When ordered Ge<sub>0.125</sub>Si<sub>0.875</sub>C [Pmm2] (carriers: both) is calculated with a thermal average over PBEsol's bands (fitted to HSE06's), the electrons' conductivity mass on HSE06's bands is 0.309 mₑ.
When ordered Cd<sub>0.25</sub>Zn<sub>0.75</sub>Te [P-43m] (carriers: electrons) is calculated with a thermal average over PBEsol's bands (fitted to HSE06's, with spin-orbit coupling), the electrons' conductivity mass on HSE06's bands is 0.122 mₑ.